Formula, Space group, Case, Functional, Remark, Substitution energy [eV]
tetragonal GeSiC, I-4m2, "P at the Si position, sublattice concentration 1/10", PBEsol, -, 0.93
tetragonal AgCuHgGeTe₄, I-4, "Ga at the Hg position, sublattice concentration 1/5", r2SCAN, doubtful, -0.18
monoclinic Zr₃Pd₃Zn₂Al, Cm, "Ga at the Zn position, sublattice concentration 1/12", BEEF-vdW, doubtful: it includes the strain energy of another functional's geometry, -0.53
rhombohedral Sc₂AuAl₃, R-3m, "In at the Au position, sublattice concentration 1/8", HSE06, -, 1.34
TiV5, C2/m, "Zr substituting for Ti, 1 in 4", r2SCAN+D3(BJ)-ATM, -, 0.61
orthorhombic Pb₃O₄, Pbam, "Ge at the Pb position (site 2 of 2), sublattice concentration 1/12", r2SCAN, -, 0.31
triclinic Pt₅Cu₃, P1, "Co at the Pt position (site 4 of 5), sublattice concentration 1/15", PET-OMat-S (machine-learned potential), -, 0.21
monoclinic LuMoO₄, C2/c, "La at the Lu position, sublattice concentration 1/4", r2SCAN, doubtful, 0.42
B1 InAs, -, "Co at the In position, sublattice concentration 1/27", PET-OMat-S (machine-learned potential), -, -0.03
trigonal MgLa₃Al₂, P-3m1, "Sr at the La position (next to 4 Al and 4 Mg), sublattice concentration 1/18", r2SCAN+SOC, -, 0.51
orthorhombic LaY₂AlO₆, Pmn2₁, "Ca at the La position, sublattice concentration 1/4", PBEsol, -, 2.75
T′-La₂CuO₄, -, "Se at the Cu position, sublattice concentration 1/5", vdW-DF-C09, doubtful: it includes the strain energy of another functional's geometry, 0.51
K5LiSb2, R-3m, "Cd substituting for Li, 1 in 4", PBEsol, doubtful, 0.78
fluorite-type AuAl₂, -, "Ga at the Al position, sublattice concentration 1/16", PBEsol, -, 0.33
LiO8, P-1, "Na substituting for Li, 1 in 4", r2SCAN+D3(BJ), -, 0.26
monoclinic Ta₂Ti₆Si₅Ge₃, Pm, "Mo at the Ta position (next to 3 Ge, 5 Si, 2 Ta and 2 Ti), sublattice concentration 1/4", HSE06, doubtful: it includes the strain energy of another functional's geometry, 0.51